Computed values

Li on Mg's site next to N on O's site in MgO (Fm-3m) (charge +3, spin 1/2, about Cs symmetry, nucleus: Mg with 5 O at 1.95 to 2.14 Å and 1 N at 2.34 Å, 2.34 Å from the atom with the most spin, mean of 2 alike) was studied in PBEsol on HSE06 geometries (remark: the isotropic part lacks core polarization), where its isotropic ²⁵Mg hyperfine coupling a equals 0.91 MHz and its axial ²⁵Mg hyperfine coupling b (A∥ = a + 2b) equals 0.18 MHz.